DFT results

According to DFT (PBE), a neutral missing Si atom (v(Si)) (site 5 of 10) in TiCoPd3Si10 (Cm, no. 8) (45-atom cell, chemical potentials of the pure elements) has a defect formation enthalpy ΔHf of 2.0 eV.